silicon carbodiimide nitride (Si₂CN₄) (space group Aea2), gallium-on-carbon substitution (Ga_C)
functional: r2SCAN meta-GGA
remark: this charge state isn't settled
Bader charge of the Ga atom in charge state +2: 1.77 e
Bader charge of the Ga atom in charge state +1: 1.67 e